DFT results

crystal & symmetry & case & functional & remark & result \\
\hline
C$_{16}$H$_{14}$IN$_3$Se$_2$ & P1, No. 1 & - & rVV10 & doubtful: the cell isn't fully relaxed & hole mass (harmonic mean over directions) 3.568 m_e \\
Rb$_2$PbBr$_4$ & C2/m, No. 12 & - & mTASK & - & hole mass (harmonic mean over directions) 1.635 m_e \\
CaIrO3-type MgGeO$_3$ & - & +1% biaxial strain in the (001) plane & r²SCAN & doubtful & hole mass (harmonic mean over directions) 1.667 m_e \\
Sr$_2$BiTaO$_6$ & Fm$\bar{3}$m, No. 225 & - & TPSS & - & hole mass (harmonic mean over directions) 0.357 m_e \\
LiHTe & Pmc2$_1$, No. 26 & +0.75% biaxial strain in the (100) plane & GGA-PBEsol & - & hole mass (harmonic mean over directions) 0.565 m_e; energy relative to the unstrained cell 0.136 meV/atom; mean in-plane stress, positive in tension 0.177 GPa \\
AgC$_4$N$_3$ & Ima2, No. 46 & at 2 GPa & r²SCAN+D3(BJ) & doubtful & hole mass (harmonic mean over directions) 1.589 m_e \\
As3N5 & C2/c & at 20 GPa & vdW-DF3-opt1 & - & hole mass (harmonic mean over directions) 0.907 m_e \\
Cs$_2$SiH$_6$ & Fm$\bar{3}$m, No. 225 & +2% uniaxial strain along [001], other dimensions held & r²SCAN & doubtful & hole mass (harmonic mean over directions) 1.988 m_e \\
LiYbTe$_2$ & Fd$\bar{3}$m, No. 227 & - & MS2 & - & hole mass (harmonic mean over directions) 0.367 m_e \\
Rb$_2$GeClBr$_5$ & I4mm, No. 107 & +1.6% biaxial strain in the (001) plane & PBEsol+D3 & doubtful & hole mass (harmonic mean over directions) 1.334 m_e \\
ordered In$_{0.25}$Sc$_{0.75}$N & Imm2, No. 44 & - & revTPSS & - & hole mass (harmonic mean over directions) 0.431 m_e \\
C$_4$H$_8$N$_2$O$_2$Se & P$\bar{1}$, No. 2 & +1% biaxial strain in the (010) plane, other dimensions held & r²SCAN+D3(BJ) & doubtful: the cell may not be fully relaxed & hole mass (harmonic mean over directions) 4.059 m_e \\
NaLiPb$_2$S$_3$ & Cm, No. 8 & - & GGA-PBEsol & doubtful & hole mass (harmonic mean over directions) 0.365 m_e \\
V2O5 & C2/c & on the lattice of Ta2O5 & WC & - & hole mass (harmonic mean over directions) 2.036 m_e \\
CsTlLi$_2$Br$_4$ & I$\bar{4}$2m, No. 121 & - & SOGGA & - & hole mass (harmonic mean over directions) 1.478 m_e; shear modulus (Hill average) 6.72 GPa; Young's modulus (Hill average) 17.60 GPa; Poisson's ratio (Hill average) 0.310; longitudinal speed of sound in a polycrystal 2.369 km/s \\
Cs3SeO4F & I4/mcm & - & GGA-PBEsol & doubtful & hole mass (harmonic mean over directions) 3.119 m_e \\